DFT results

α-PbO₂-type TiO₂ supercell of 16 formula units with 1 Ti replaced by Y and another 1 by V, lowest arrangement found, stress-free by LDA (remark: the same calculation in r2SCAN+rVV10 missed its lab check; the rutile cell can't hold a distortion that may lower it; these methods wrongly put other TiO2 phases below rutile; the α-PbO2-type cell's phonons weren't tested) => ΔE vs. rutile -43.8 meV per formula unit
TiO₂ (brookite, 1 Ce in place of Ti per 16 f.u. cell), stress-free by r2SCAN+rVV10 (remark: this method missed its lab check; the rutile cell can't hold a distortion that may lower it; these methods wrongly put other TiO2 phases below rutile; the brookite cell's phonons weren't tested) => ΔE vs. rutile -27.2 meV per formula unit
α-PbO₂-like TiO₂ with 2 Ti → In and 1 O vacancy per 16-formula-unit cell, lowest arrangement found, stress-free by PBEsol (remark: the same calculation in r2SCAN+rVV10 missed its lab check; the rutile cell can't hold a distortion that may lower it; these methods wrongly put other TiO2 phases below rutile; the α-PbO2-type cell's phonons weren't tested) => ΔE vs. rutile 0.9 meV per formula unit
α-PbO₂-structured TiO₂ with 2 Zn_Ti and 4 Ta_Ti substitutions in 12 formula units, lowest arrangement found, stress-free by HSE06 on r2SCAN+rVV10 geometries (remark: the same calculation in r2SCAN+rVV10 missed its lab check; these methods wrongly put other TiO2 phases below rutile; the α-PbO2-type cell's phonons weren't tested) => ΔE vs. rutile -6.5 meV per formula unit
Ga/V co-substituted anatase TiO₂ with 1 Ga and 1 V on the Ti sublattice per 16 f.u., lowest arrangement found, stress-free by PBEsol (remark: the same calculation in r2SCAN+rVV10 missed its lab check; these methods wrongly put other TiO2 phases below rutile) => ΔE vs. rutile -37.2 meV per formula unit
anatase TiO2 with 1 Pb for Ti and 2 interstitial H in 16 formula units, lowest arrangement found, stress-free by LDA (remark: the same calculation in r2SCAN+rVV10 missed its lab check; the rutile cell can't hold a distortion that may lower it; these methods wrongly put other TiO2 phases below rutile) => ΔE vs. rutile -37.1 meV per formula unit
α-PbO2-type TiO2 with 1 B for Ti and 1 F for O in 16 formula units, lowest arrangement found, stress-free by HSE06 on r2SCAN+rVV10 geometries (remark: the same calculation in r2SCAN+rVV10 missed its lab check; the rutile cell can't hold a distortion that may lower it; these methods wrongly put other TiO2 phases below rutile; the α-PbO2-type cell's phonons weren't tested) => ΔE vs. rutile 17.1 meV per formula unit